With DFT (r2SCAN), we obtain for an extra Ru atom in organosilicate glass (SiCOH) with one methyl group to each Si (total charge -1, EF halfway between the band edges, sample mean over cells with the metal at each cell's lowest-energy site) (remark: not checked against measurements; the glass is a bond-switching model) a dissolution energy relative to bulk Ru of 5.75 eV and a solution energy relative to a free ruthenium atom of -0.52 eV.

With transition-state theory on r²SCAN-D4//PBE0-D3(BJ), we obtain for the gas-phase reaction GeH3(iBu) → GeH4 + Me2C=CH2 (remark: not checked against measurements) a common logarithm of the unimolecular rate coefficient in the high-pressure limit (s⁻¹), 200 °C of -25.7, a common logarithm of the unimolecular rate coefficient in the high-pressure limit (s⁻¹), 300 °C of -18.9 and a common logarithm of the unimolecular rate coefficient in the high-pressure limit (s⁻¹), 400 °C of -14.1.

Calculations on the reaction MoO2Cl2 → MoO2Cl* + Cl* at a full inhibitor layer of C6H6 (bound by C6H6 → C6H5* + ½ H2; 2.6 per nm²) on clean (110) surface of molybdenum (cell footprint 1.54 nm²) with r²SCAN+rVV10 (remark: not checked against measurements; from a constrained structure, not a true saddle; the inhibitors move aside, over an unknown barrier; the top may be a constrained point on the way into the layer) yield an apparent barrier (transition state vs. separated reactants) of -0.98 eV.

Calculations on the gas-phase dissociative electron attachment e⁻ + CF3CH2CF3 → CF3CH2CF2⁻ + F (parent molecule: 1,1,1,3,3,3-hexafluoropropane) with PBE0-D3(BJ)//ωB97X-D3(BJ) (remark: not checked against measurements) yield a thermodynamic threshold energy at 0 K of 4.09 eV.

With r²SCAN+rVV10, we obtain for a Mo atom (bonded to 6 F, and to O of the surface) of intact adsorbed MoF6 on Ir(111), with a quarter layer of O in fcc hollows (2×2) (coverage 0.98 per nm²) (remark: partly dissociated, with a bond stretched by over 18%; a bond of the surface opens) a shortest Mo–F bond length of 1.84 Å, a largest bond length d(Mo–F) of 2.25 Å, a distance from adsorbate Mo to the bonded surface O atom of 1.77 Å and a height h above the top non-H atom of the adsorbate-free slab of 2.2 Å.

With one-shot HSE06 on r²SCAN+rVV10 orbitals and geometries, we obtain for a free-standing (010) film of 12 cation layers cut from monoclinic (P21/c) HfO2 (bare) (remark: this method missed its lab check; the k-mesh can miss a band edge) an IE from the bulk valence band edge (two-face mean) of 8.98 eV.

Calculations on the S–C complex (S_Si–C_i) in diamond cubic Si (charge +1, spin 1/2, about Cs symmetry, nucleus: Si with 4 Si at 2.34 to 2.36 Å, 3.37 Å from the atom with the most spin, mean of 2 alike) with DD-PBE0 on HSE06 geometries (remark: the isotropic part lacks core polarization) yield an isotropic HFCC of ²⁹Si of -14.1 MHz and an anisotropic HF interaction constant b for ²⁹Si (defined by A∥ = a + 2b) of -4.86 MHz.

With LAK on r²SCAN geometries, we obtain for a Ga atom (bonded to 5 O; 3.79 Å from the defect) at interstitial H (charge -1; as H on metal; nearest metals Ga at 1.5 Å, In at 3.0 Å, In at 3.0 Å, Ga at 3.1 Å and Ga at 3.2 Å) in amorphous indium gallium oxide with an atomic In:Ga ratio of 1:2 (remark: such values missed their lab check; a learned potential made the glass; usually not the lowest form at this charge; the sign means little, as η is near 1) a ⁷¹Ga NMR quadrupolar coupling parameter C_Q of 15.5 MHz.